Formula, Theory, Remark, Unrelaxed work of separation [J/m²], Spacing [Å], Work function of the contact [eV], Change of vacuum level on adding the sheet [eV]
Zr(0001) contact to 1L HfS2, r²SCAN+rVV10, the sheet didn't stay whole, 2.65, 2.01, 4.38, 0.611